DFT results

According to r2SCAN, Ti₄CdC₂P [P-6m2] (lattice fixed to that of Ti₄InC₂P) has a ρph(300 K) in the ab plane of 20.26 μΩ-cm, a ρph(300 K) along c of 210.0 μΩ-cm, an electron-phonon coupling constant λ of 0.367 and an electron mean free path at 300 K of 5.009 nm.
According to rVV10, ScTiO [P4/nmm] has a formation energy per atom of -2.07 eV per atom.